First-principles data

r²SCAN+rVV10 shifted to the HSE06 gap gives monoclinic KNaPt(CN)$_4$·3H$_2$O in Cc a coefficient of direct absorption for 589 nm light of 19 per μm. r²SCAN with HSE06 band edges predicts that the Cr$_{Y}$ defect in γ-yttrium disilicate has a (-/2-) defect level below the bottom of the conduction band of 0.16 eV. r²SCAN gives the 193Ir Mössbauer spectrum of V3NiIr2 in Cmmm a quadrupolar splitting for Ir of 0.79 mm/s, an electric field gradient V$_{zz}$ at Ir of 5.09 ×10²¹ V/m² and a η$_Q$(Ir) of 0.28. r²SCAN predicts that the Mössbauer signal from 197Au nuclei in monoclinic Au1 Co1 Hf4 P2 in Pm has a quadrupolar splitting for Au of 3.39 mm/s, an electric field gradient V$_{zz}$ at Au of 28.2 ×10²¹ V/m² and a η$_Q$(Au) of 0.93. HSE06 with spin–orbit coupling predicts that electrons in the conduction band of orthorhombic lanthanum tritelluride (LaTe$_3$) in Cmcm has a thermoelectric power at 600 K and a carrier density of 1e+18 cm⁻³ of 0 uV/K, a thermoelectric power at 600 K and a carrier density of 1e+19 cm⁻³ of 0 uV/K, a thermoelectric power at 600 K and a carrier density of 1e+20 cm⁻³ of 0 uV/K and a thermoelectric power at 600 K and a carrier density of 1e+21 cm⁻³ of 0 uV/K. HSE gives orthorhombic Bi1 F8 Ra2 in Imm2 a max abs(m) in Bi atomic spheres of 0.14 Bohr magnetons and a max abs(m) in F atomic spheres of 0.13 Bohr magnetons. r²SCAN with spin–orbit coupling predicts that tetragonal C8 N8 Ni2 W1 in I4/mcm (remark: The undoped crystal's own electrons and holes change the coefficient by 10 μV/K or more up to 10¹⁸ per cm³ at 900 K, and the second set's often at heavier doping and lower temperature too. Those values hang on the gap, and on giving electrons and holes the same relaxation time. r2SCAN usually makes a gap too narrow) has an undoped a-axis Seebeck coefficient at 900 K of 151 uV/K. r²SCAN+rVV10 predicts that La6RuIr2Br3 in C2/m has an Ir NQCC (absolute value) of 398 MHz and a highest nuclear quadrupole resonance frequency of iridium of 200 MHz. HSE06 with spin–orbit coupling predicts that free holes in cubic O8 Sn1 Sr6 in Fm$\bar{3}$m has a thermoelectric power at 900 K and a carrier density of 1e+18 cm⁻³ of 877 uV/K, a thermoelectric power at 900 K and a carrier density of 1e+19 cm⁻³ of 678 uV/K, a thermoelectric power at 900 K and a carrier density of 1e+20 cm⁻³ of 480 uV/K and a thermoelectric power at 900 K and a carrier density of 1e+21 cm⁻³ of 286 uV/K. r²SCAN+rVV10 shifted to the HSE06 gap gives tetragonal Br1 Cl1 Rb1 in I4/mmm a constringence of 7.2. r²SCAN with spin–orbit coupling gives monoclinic Co2 Pd1 Pt2 in C2/m a Co orbital magnetic moment (spin quantization axis along b) of 0.085 Bohr magnetons, a Pd orbital magnetic moment (spin quantization axis along b) of 0.007 Bohr magnetons, a Pt orbital magnetic moment (spin quantization axis along b) of 0.104 Bohr magnetons, a Co orbital moment for magnetization along [401] of 0.074 Bohr magnetons, a Pd orbital moment for magnetization along [401] of -0.010 Bohr magnetons and a Pt orbital moment for magnetization along [401] of 0.114 Bohr magnetons. r²SCAN predicts that the 193Ir Mössbauer spectrum of MgZrIrPt in I-4m2 has a quadrupolar splitting for Ir of 0.58 mm/s, an electric field gradient V$_{zz}$ at Ir of 3.74 ×10²¹ V/m² and a η$_Q$(Ir) of 0.00. r²SCAN with spin–orbit coupling predicts that electrons in Sr3GeO in Pnma (remark: The undoped crystal's own electrons and holes change the coefficient by 10 μV/K or more up to 10¹⁸ per cm³ at 600 K and up to 10¹⁹ at 900 K, and the second set's often at heavier doping and lower temperature too. Those values hang on the gap, and on giving electrons and holes the same relaxation time. r2SCAN usually makes a gap too narrow. HSE06 gives these bands a gap of 0.70 eV) has a thermoelectric power at 900 K and a carrier density of 1e+21 cm⁻³ of -71 uV/K. r²SCAN with HSE06 band edges gives the Te$_{V}$ defect in monoclinic Ba1 O8 Te1 V2 in P2$_1$/c (site 4e at 0.49 0.16 0.41, in the growth that favours it most) (remark: further charges may be stable) a ΔH$_f$ (E$_F$ = E$_{VBM}$ + E$_g$/2) of 1.49 eV. r²SCAN gives orthorhombic Cu2 Ni1 Pd6 in Fmmm an electric field gradient V$_{zz}$ at Ni of 2.76 ×10²¹ V/m², a η$_Q$(Ni) of 0.85, a Ni NQCC (absolute value) of 10.8 MHz, a highest nuclear quadrupole resonance frequency of nickel of 6.03 MHz, an electric field gradient V$_{zz}$ at Cu of -0.83 ×10²¹ V/m² and a η$_Q$(Cu) of 0.51. r²SCAN gives cubic Co3 V1 in Pm$\bar{3}$m a spin stiffness D of 1350 meV Å² and a micromagnetic exchange stiffness of 23 pJ/m.